Q: What does PBEsol give for rhombohedral ordered Mg0.8Zn0.2S (space group R-3m, rhombohedral)?
A: The hole mass (harmonic mean over directions) is 0.870 m_e, the shear modulus (Hill average) is 51.73 GPa, the Young's modulus (Hill average) is 128.4 GPa, the elastic constant C11 is 153.0 GPa and the elastic constant C12 is 49.49 GPa.

Task: estimate the mTASK result for Mg2TeO5 (space group Cmcm).
Answer: hole mass (harmonic mean over directions) 2.415 m_e and median energy of the optical transitions 12.36 eV

Task: estimate the SCAN result for trigonal AlSiO3 (space group P-31m, trigonal) (+2% [1-100] uniaxial strain).
Answer: hole mass (harmonic mean over directions) 0.845 m_e

Q: What does r2SCAN+D3(BJ) give for orthorhombic CH3Cl3Sn (space group Pnma, orthorhombic) (P = 2 GPa) (remark: doubtful)?
A: The hole mass (harmonic mean over directions) is 1.205 m_e.

Q: What does r2SCAN+SOC give for InSbSe3 (space group P3m1)?
A: The hole mass (harmonic mean over directions) is 0.459 m_e.

Task: estimate the mBEEF result for orthorhombic Pb2MgSbAs (space group Cmc21, orthorhombic) (remark: doubtful).
Answer: hole mass (harmonic mean over directions) 0.133 m_e

Task: estimate the r2SCAN+D3(BJ) result for orthorhombic C2H6Br5SeTa (space group Cmc21, orthorhombic) ((100) in-plane biaxial strain of +0.8%).
Answer: hole mass (harmonic mean over directions) 2.691 m_e, energy relative to the unstrained cell 0.136 meV/atom and mean in-plane stress, positive in tension 0.170 GPa

Task: estimate the PBEsol result for monoclinic Sr3MoO6 (space group P21/c, monoclinic) ((100) in-plane biaxial strain of -1%) (remark: doubtful).
Answer: hole mass (harmonic mean over directions) 3.469 m_e

Q: What does N12 give for KTlI2 (space group R-3m) (at 2 GPa)?
A: The hole mass (harmonic mean over directions) is 0.830 m_e.

Task: estimate the r2SCAN result for RbLiH2Br2Cl2 (space group C2).
Answer: hole mass (harmonic mean over directions) 1.795 m_e

Q: What does WC give for rutile tin dioxide (remark: doubtful: the gap is so narrow that the bands may be inverted)?
A: The hole mass (harmonic mean over directions) is 1.471 m_e.

Task: estimate the PBEsol result for tetragonal Cs2N3Br (space group P4/mbm, tetragonal) (remark: doubtful).
Answer: hole mass (harmonic mean over directions) 3.093 m_e